First-principles data

| formula | case | theory | ⟨r(Zr–O_lig)⟩ [Å] | Zr–O(H) bond length (avg.) [Å] | average Zr–O distance to the coordinated water molecules [Å] | hydrogen-bond number NHB (donor: solute, acceptor: outer waters) | nHB accepted from outer-shell waters |
|---|---|---|---|---|---|---|---|
| aqueous [Zr(H3SiO4)2(OH)3(H2O)]⁻ | octahedral, singlet, ligand bound by 2 O, protonated at O ×6; ligand, in any protonation state: silicate | B3LYP-D4/C-PCM with 12 explicit outer waters | 2.091 | 2.085 | 2.363 | 7 | 9 |